Calculated properties

r²SCANh run on Cr2F9 (P1) finished: E_f = -2.46 eV per atom
r²SCAN+rVV10 run on Li3Mg5PbSb3 (R3m) finished: E_f = -0.54 eV per atom